We ran rev-vdW-DF2 on the reaction cyclo[CCCH2CH2CHCHCH2CH]* + O* → cyclo[CCCH2CH2CCHCH2CH]* + OH* on Ru(0001) (remark: this method missed its lab check) and found that its transition-state energy relative to the separately adsorbed reactants is 1.42 eV.

When the elementary step acac* + CH₃OH* -> Hacac* + CH₃O* on the Mo(321) surface (Hacac: acetylacetone (enol), acac: acetylacetonate) is calculated with RPBE//rev-vdW-DF2, the transition-state energy relative to the separately adsorbed reactants is 0.62 eV.